Q: What does r2SCAN give for monoclinic Cr₃NiRh₆ (space group P2₁/m, No. 11)?
A: The cell volume per atom is 13.2 Å^3/atom.

Task: estimate the r2SCAN shifted to the HSE06 gap+SOC result for PaF5 (space group I4/m).
Answer: zero-frequency electronic refractive index 1.57, high-frequency dielectric constant 2.46, 589 nm refractive index 1.58, birefringence in the long-wavelength limit 0.089, birefringence Δn at 589 nm 0.093 and Abbe number V_d 67

Task: estimate the r2SCAN+rVV10 result for monoclinic V₃(P₂S₆)₂ (space group C2, No. 5).
Answer: 3d orbital population per V atom (occupied states) 3.7, centroid of the occupied V 3d PDOS (E_F = 0) -1.63 eV, 3p orbital population per P atom (occupied states) 2.9, 3p orbital population per S atom (occupied states) 4.5 and centroid of the occupied S 3p PDOS (E_F = 0) -3.52 eV

Q: What does r2SCAN give for orthorhombic ErWC₂ (space group Pnma, No. 62)?
A: The cell volume per atom is 12.7 Å^3/atom.